DFT results

[MACE-MPA-0+D3(BJ) (machine-learned potential)] Mg2CdS2Se (Cmc21): Hill shear modulus = 15.12 GPa, isotropic Young's modulus in the Voigt–Reuss–Hill (VRH) scheme = 41.42 GPa, ν (Hill average) = 0.369, vL (polycrystal) = 4.612 km s⁻¹, polycrystalline shear wave velocity = 2.099 km s⁻¹, Debye temperature from elastic constants = 242.5 K
[SevenNet-l3i5 (machine-learned potential)] Ni₄Pt₄Cu (I4/mmm, #139): Hill shear modulus = 52.43 GPa, isotropic Young's modulus in the Voigt–Reuss–Hill (VRH) scheme = 144.5 GPa, C11 = 277.2 GPa, C12 = 131.2 GPa, C13 = 179.4 GPa, C33 = 239.1 GPa